{"formula": "BaSi6N8O", "sg": "Imm2", "case": "at 3 gigapascals", "xc": "r2SCAN", "static relative permittivity": 11.4}
{"formula": "AgCu2PS4", "sg": "Pmn2_1", "case": "-0.8% (001) biaxial strain", "xc": "PBEsol", "remark": "doubtful", "static relative permittivity": 10.8}
{"formula": "HfO2", "sg": "Pmn2_1", "case": "under +2.25% shear between [100] and [010]", "xc": "PBEsol", "static relative permittivity": 20.9, "expt.": "unstrained HfO2 (phase not stated): static permittivity = 25 (298 K)"}
{"formula": "ordered Cs0.2K0.8Cl", "sg": "Immm", "xc": "r2SCAN", "static relative permittivity": 5.6}
{"formula": "BeCa2O3", "sg": "Imm2", "xc": "PBEsol", "remark": "doubtful: two programs disagree under PBEsol", "static relative permittivity": 95.1}
{"formula": "InGa2Al2N5", "sg": "Imm2", "xc": "PBEsol", "static relative permittivity": 10.5}
{"formula": "CdSiN2", "sg": "I-42d", "case": "+2.4% biaxial strain in the (001) plane", "xc": "SOGGA", "static relative permittivity": 12.1}
{"formula": "anticotunnite Li2O", "case": "under biaxial strain of +2.4% in the (001) plane, other dimensions fixed", "xc": "r2SCAN+D3(BJ)-ATM", "static relative permittivity": 15.8, "expt.": "unstrained Li2O (Fm-3m): static permittivity = 8.8 (polycrystal, 298 K)"}
{"formula": "CsPdO6Br", "sg": "P312", "xc": "LDA", "static relative permittivity": 8.6}
{"formula": "Cd2SrWO6", "sg": "C2/m", "xc": "r2SCAN", "static relative permittivity": 49.9}
{"formula": "Ba2MgCaSe4", "sg": "P2/m", "xc": "r2SCAN+D3(BJ)", "static relative permittivity": 15.7}
{"formula": "LuNbO4", "sg": "P4/nbm", "xc": "r2SCAN", "static relative permittivity": 22.0, "expt.": "LuNbO4 (C2/c): static permittivity = 17.4 (ceramic, microwave frequency (GHz))"}
{"formula": "Cs2LiAuF6", "sg": "I4/mmm", "case": "under +4.5% shear between [110] and [001]", "xc": "PBEsol", "static relative permittivity": 12.1}
{"formula": "ilmenite-type LiNbO3", "sg": "R-3", "case": "-0.5% (0001) biaxial strain", "xc": "r2SCAN", "static relative permittivity": 20.9, "expt.": "unstrained LiNbO3 (R3c): static permittivity = 28 (single crystal, along polar axis)"}
{"formula": "AgAuAlAsS4", "sg": "P1", "xc": "PBEsol", "remark": "doubtful", "static relative permittivity": 14.7}
{"formula": "TlGa4AlP6", "sg": "P3m1", "xc": "r2SCAN", "remark": "doubtful", "static relative permittivity": 12.4}